Calculated properties

r2SCAN+rVV10 run on restructured fluorinated (1̄11)-oriented monoclinic ZrO₂ surface with F, after exchanging 4.5 × 10¹⁴ O atoms/cm² for 2 F apiece, A = 1.33 nm² per surface cell (remark: a rebuilt layer, which a real surface needn't reach; from a provisional projection) finished: mean ICOHP of the intact back bonds to F before the modification (lifted surface Zr bonded to 2 F of the added atoms) = -3.48 eV, mean ICOHP of the intact back bonds to F after the modification (lifted surface Zr bonded to 2 F of the added atoms) = -3.39 eV